Simulation summary

Q: What does r2SCAN+SOC give for CaMgYZn (F-43m)?
A: The E<sub>f</sub> is -0.15 eV/atom.

Task: estimate the SOGGA result for Cu<sub>2</sub>ZnCl<sub>4</sub> (I-42m).
Answer: calculated bandgap 1.19 eV

Q: What does HSE06 give for the (11-20) surface of Na2ScO6I (R-3) (5.5 Å film)?
A: The ionization potential is 6.59 eV.

Q: What does HSEsol give for Ag substituting for Cu in CuAl7 (Fm-3m) (25% Ag) (remark: doubtful: the k-mesh, or the interpolation on it, may be too coarse)?
A: The electronic DOS in a window of about ±0.4 eV centered on the Fermi energy is 0.304 states/eV per atom.

Task: estimate the PBEsol result for a neutral strontium vacancy (V<sub>Sr</sub>) in Sr<sub>2</sub>IrN<sub>2</sub> (I4/mmm) (vs. pure elements, 25 atoms/cell).
Answer: formation enthalpy 3.25 eV

Q: What does DD-r2SCANH give for substitutional arsenic on the phosphorus site (As<sub>P</sub>) in TaPO<sub>5</sub> (P4/nmm) (site fraction 1/8)?
A: The calculated width of the largest electronic gap close to E<sub>F</sub> is 6.671 eV and the calculated E<sub>gap</sub> (HOMO-LUMO) is 6.671 eV.

Task: estimate the SevenNet-l3i5 (machine-learned potential) result for LaNdNi<sub>4</sub>Ge<sub>2</sub>Sb<sub>2</sub> (Imma).
Answer: ω<sub>max</sub>(Γ) of the simulation cell 247.0 cm-1 and mixing enthalpy with respect to P4/nmm LaNi<sub>2</sub>GeSb and P4/nmm NdNi<sub>2</sub>GeSb -0.404 meV per atom

Task: estimate the MVS result for a neutral Hf vacancy (site 2 of 2) in Hf2ZrSiC4 (P3m1) (32-atom cell).
Answer: calculated width of the largest electronic gap close to E<sub>F</sub> 0.911 eV and calculated E<sub>gap</sub> (HOMO-LUMO) 0.187 eV

Q: What does LDA give for substitutional selenium on the bromine site (Se<sub>Br</sub>) in ScIBr (P2<sub>1</sub>/m) (site fraction 1/8)?
A: The electronic DOS in a window of about ±0.4 eV centered on the Fermi energy is 0.709 states/eV per atom.

Q: What does AM05 give for CaMg<sub>2</sub>PBi (P3m1) (remark: doubtful: it includes the strain energy of another functional's geometry)?
A: The E<sub>f</sub> is -0.67 eV/atom.

Q: What does r2SCAN give for a neutral titanium vacancy (V<sub>Ti</sub>) in Ti<sub>2</sub>Cu<sub>3</sub>Al (P6<sub>3</sub>/mmc) (vs. pure elements, 36 atoms/cell)?
A: The formation enthalpy is 2.73 eV.

Task: estimate the PET-OMat-S (machine-learned potential) result for Mo<sub>6</sub>NiRh (Pm-3).
Answer: E<sub>f</sub> 0.00 eV/atom